When Ti2TaNb3 [Cmmm, no. 65] (on the lattice of Ti2TaMo3) is calculated with PBEsol, the density of states within about 0.2 eV of the Fermi level is 1.594 states/eV per atom.
We ran r2SCAN on InGa4P2Sb3 [R3m, no. 160] (at 1 GPa) and found that its density of states within about 0.2 eV of the Fermi level is 0.028 states/eV per atom.
We ran vdW-DF-cx on TiFeCoSi [F-43m, no. 216] and found that its density of states within about 0.2 eV of the Fermi level is 0.518 states/eV per atom, its mean Fermi velocity is 2.136 10⁵ m/s, its spin polarisation near the Fermi level is 92.70 % and its largest spin moment on one atom is 0.576 μB.
We ran HSE06 on Ti2Ga3N5 [Imm2, no. 44] and found that its density of states within about 0.2 eV of the Fermi level is 0.158 states/eV per atom.
When SrCaIr4Ge4 [Cmmm] is calculated with BEEF-vdW, the density of states within about 0.2 eV of the Fermi level is 0.279 states/eV per atom.
We ran LDA (VWN) on CoAlSi [F-43m, no. 216] and found that its density of states within about 0.2 eV of the Fermi level is 0.646 states/eV per atom and its mean Fermi velocity is 5.612 10⁵ m/s.
When PbO2 [I41/amd, no. 141] (+3% biaxial strain in the (100) plane) is calculated with LDA, the density of states within about 0.2 eV of the Fermi level is 0.539 states/eV per atom, the energy relative to the unstrained cell is 16.44 meV/atom and the mean in-plane stress, positive in tension is 5.354 GPa.
When BaCaIr2Ge6 [Amm2, no. 38] is calculated with PBEsol, the density of states within about 0.2 eV of the Fermi level is 0.375 states/eV per atom, the shear modulus (Hill average) is 44.14 GPa, the Young's modulus (Hill average) is 114.8 GPa, the Poisson's ratio (Hill average) is 0.300, the longitudinal speed of sound in a polycrystal is 4.319 km/s and the transverse speed of sound in a polycrystal is 2.308 km/s.
When A15 V3Ga (+5.4% shear strain between [110] and [001]) is calculated with LDA, the density of states within about 0.2 eV of the Fermi level is 1.623 states/eV per atom, the energy relative to the unstrained cell is 1.815 meV/atom and the shear stress is 1.188 GPa.
We ran WC on PdPtNi2GeSi [P4mm, no. 99] (-2.4% uniaxial strain along [110]) and found that its density of states within about 0.2 eV of the Fermi level is 0.190 states/eV per atom.
When HfZn2 [P6/mmm, no. 191] is calculated with r2SCAN, the density of states within about 0.2 eV of the Fermi level is 0.556 states/eV per atom, the mean Fermi velocity is 5.106 10⁵ m/s, the Drude plasma energy (mean over directions) is 4.845 eV, the Drude plasma energy (in the basal plane) is 4.686 eV, the Drude plasma energy (along c) is 5.150 eV and the resistivity times mean free path, ρλ (mean over directions) is 11.24 10⁻¹⁶ Ω m².
We ran rVV10 on CdI2-type VTe2 (-3% biaxial strain in the (0001) plane) and found that its density of states within about 0.2 eV of the Fermi level is 0.756 states/eV per atom, its mean Fermi velocity is 2.328 10⁵ m/s, its spin polarisation near the Fermi level is 29.17 %, its largest spin moment on one atom is 1.042 μB, its energy relative to the unstrained cell is 7.256 meV/atom and its mean in-plane stress, positive in tension is -1.261 GPa.
We ran vdW-DF-C09 on Cd2Si [Fm-3m] and found that its density of states within about 0.2 eV of the Fermi level is 0.232 states/eV per atom, its mean Fermi velocity is 9.618 10⁵ m/s, its shear modulus (Hill average) is 18.10 GPa, its Young's modulus (Hill average) is 49.76 GPa, its elastic constant C11 is 89.32 GPa and its elastic constant C12 is 54.67 GPa.
When LaPdAgGa2 [I-4m2] is calculated with r2SCAN, the density of states within about 0.2 eV of the Fermi level is 0.754 states/eV per atom.
We ran BEEF-vdW on AuGeTe4 [C2/m, no. 12] (+1.2% biaxial strain in the (010) plane) and found that its density of states within about 0.2 eV of the Fermi level is 0.532 states/eV per atom, its energy relative to the unstrained cell is 0.932 meV/atom and its mean in-plane stress, positive in tension is 0.376 GPa.
We ran WC on Ag3PSe4 [P-43m] and found that its density of states within about 0.2 eV of the Fermi level is 0.206 states/eV per atom.